Calculated properties

β-Si₃N₄(0001) slab capped with 6.0 NH₂/nm² and 6.0 NH/nm², etch step (*N)2SiF2 + HCl(g) + H2O(g) → (*N)SiClF2 + *NH + H2O(g) (HCl breaking the Si-N back bond, with H2O as the proton's relay; once the site has reacted with 1 HF; the site also has a dative bond to *NH2), in-plane cell area of 1.50 nm² by RPBE//r2SCAN+rVV10 (remark: not checked against measurements; a lower adsorbed state, with the proton already passed, may exist) => co-adsorption energy of both molecules before reaction (negative if bound) -0.47 eV
amorphous SiO₂ with an OH coverage of 4.1 nm⁻², etch step (*O)SiF3 + HF(g) + NH3(g) → *OH + NH3(g) + SiF4(g) (HF breaking the last Si-O back bond, with NH3 as the proton's relay; once the site has reacted with 2 HF), Si site with initial d(Si–F) = 1.57, 1.57, 1.57 Å and d(Si–O) = 1.59 Å, 1.45 nm² supercell by ωB97M-V//r2SCAN+rVV10 with a CCSD(T) cluster correction (remark: not checked against measurements; a proton is already shared or passed in the adsorbed state; a structure isn't fully relaxed; one patch of a glass that a learned potential made; one site of one small amorphous model; the surface is metastable, as it has a lower form) => co-adsorption energy of both molecules before reaction (negative if bound) -1.49 eV